According to r²SCAN+U, K2NiF4-type K2FeF4 has a mean force-constant self-term for K of 40 N/m, a mean force-constant self-term for Fe of 215 N/m and a mean force-constant self-term for F of 76 N/m.

At the r²SCAN+U level, La2FeCrO6 (P21/c) (at 600 K) shows an a-axis lattice thermal conductivity of 2.8 W/m·K, a κ_lat (b axis) of 2.4 W/m·K and a lattice thermal conductivity along the c axis of 2.5 W/m·K.

At the r²SCAN+SOC level, Co2PdNb4Se12 (#12) (remark: The undoped crystal's own electrons and holes change the coefficient by 10 μV/K or more up to 10²⁰ per cm³ at 300 K, up to 10²¹ at 600 K and up to 10²¹ at 900 K, and the second set's often at heavier doping and lower temperature too. Those values, of which some even have their sign reversed, hang on the overlap, and on giving electrons and holes the same relaxation time. r2SCAN can close a real gap. HSE06 gives these bands no gap) shows a carrier concentration n = p in the undoped material at 300 K of 9.4e+19 cm⁻³, a carrier concentration n = p in the undoped material at 600 K of 1.9e+20 cm⁻³ and a carrier concentration n = p in the undoped material at 900 K of 2.9e+20 cm⁻³.

According to hybrid DFT (HSE06), O3-NaRhO2 (#166) has an ε∞ of 4.99, a refractive index of 2.23, a birefringence Δn of 0.645, an optical reflectivity at photon energies below Eg of 0.145 and an electronic contribution to the polarizability of 5.85 Å³ per formula unit.